{"formula": "Sc5InN6", "sg": "P2/m", "case": "neutral Sc monovacancy (VSc) (site 2 of 3), 24-atom cell, from the pure elements", "xc": "PET-OMat-S (machine-learned potential)", "formation enthalpy [eV]": 9.14}
{"formula": "ordered In0.5Ga1.5O3", "sg": "Cm", "case": "neutral O monovacancy (VO) (site 2 of 6), 30-atom cell, from the pure elements", "xc": "GGA-PBE", "formation enthalpy [eV]": 3.90}
{"formula": "Ti2NbMoAl12", "sg": "Pmmm", "case": "neutral antisite Mo on the Al sublattice (MoAl) (site 6 of 6), 32-atom cell, from the pure elements", "xc": "GGA-PBEsol", "formation enthalpy [eV]": 1.57}
{"formula": "GeSi11", "sg": "P3m1", "case": "neutral Si vacancy (site 1 of 11), 48-atom cell, Si-rich", "xc": "GGA-PBE", "remark": "doubtful", "formation enthalpy [eV]": 2.84}
{"formula": "HfTaNb4N6", "sg": "Amm2", "case": "neutral Nb monovacancy (VNb) (site 2 of 4), 24-atom cell, from the pure elements", "xc": "r²SCAN", "remark": "doubtful: it includes the strain energy of another functional's geometry", "formation enthalpy [eV]": 1.50}
{"formula": "Sc3Al2N5", "sg": "C2/m", "case": "neutral Sc vacancy (site 1 of 2), 30-atom cell, from the pure elements", "xc": "GGA-PBE", "remark": "doubtful: it includes the strain energy of another functional's geometry", "formation enthalpy [eV]": 8.85}
{"formula": "boron nitride", "sg": "P-6m2", "case": "neutral B monovacancy (VB) (site 2 of 2), 48-atom cell, N-rich", "xc": "DFT-LDA", "remark": "doubtful: it includes the strain energy of another functional's geometry", "formation enthalpy [eV]": 7.15}
{"formula": "GeSi5", "sg": "P-1", "case": "neutral Si monovacancy (VSi) (site 5 of 5), 24-atom cell, Si-rich", "xc": "MACE-MPA-0 (machine-learned potential)", "remark": "doubtful: the cell, or its vacuum, may be too small for this result", "formation enthalpy [eV]": 2.89}
{"formula": "CdMg2ZnO4", "sg": "Pm", "case": "neutral Cd self-interstitial (Cd_i), 32-atom cell, from the pure elements", "xc": "r²SCAN+D4", "remark": "doubtful: it includes the strain energy of another functional's geometry", "formation enthalpy [eV]": 3.36}
{"formula": "Cu2InGaO4", "sg": "Pmma", "case": "neutral Ga vacancy, 32-atom cell, from the pure elements", "xc": "PET-OMat-S+D3(BJ) (machine-learned potential)", "formation enthalpy [eV]": 6.70}
{"formula": "Cu2GaAlO4", "sg": "C2/m", "case": "neutral Cu monovacancy (VCu), under +2.4% of biaxial strain in the (10-10) plane, 32-atom cell, from the pure elements", "xc": "GGA-PBEsol", "formation enthalpy [eV]": 1.18}
{"formula": "ordered Ge0.1Si0.9", "sg": "R3m", "case": "neutral Ar interstitial (Ar_i), 40-atom cell, Ge-rich", "xc": "MS2", "remark": "doubtful: it includes the strain energy of another functional's geometry", "formation enthalpy [eV]": 5.68}
{"formula": "ZrSn3S8", "sg": "C2/m", "case": "neutral S monovacancy (VS) (site 1 of 4), 24-atom cell, from the pure elements", "xc": "PBE+D3(BJ)", "formation enthalpy [eV]": 1.78}
{"formula": "GaAlO3", "sg": "R32", "case": "neutral O monovacancy (VO) (site 2 of 2), 40-atom cell, from the pure elements", "xc": "GGA-PBE", "formation enthalpy [eV]": 4.70}
{"formula": "Ge2SiN4", "sg": "I-42d", "case": "neutral Ge monovacancy (VGe), 28-atom cell, from the pure elements", "xc": "DFT-LDA", "remark": "doubtful: it includes the strain energy of another functional's geometry", "formation enthalpy [eV]": 9.16}
{"formula": "NbWTe4", "sg": "P-6m2", "case": "neutral antisite Nb on the Te sublattice (NbTe) (next to 3 W), 24-atom cell, from the pure elements", "xc": "PET-OMat-S (machine-learned potential)", "remark": "doubtful: it includes the strain energy of another functional's geometry", "formation enthalpy [eV]": 2.86}